Computed values

trigonal PtSSe (space group P-3m1), Ga-on-Pt substitution, 1 of 8 replaced by rSCAN → density of states within about 0.4 eV of the Fermi level 0.191 states/eV per atom